Calculated properties

With r2SCAN+rVV10, we obtain for CsLaZnTe3 in Cmcm (remark: without LO-TO splitting) a highest zone-center phonon of 185 cm⁻¹.
Calculations on Ba3ErRu2O9 in P63/mmc with DFT (r2SCAN) (remark: without LO-TO splitting) yield a highest zone-center phonon of 797 cm⁻¹.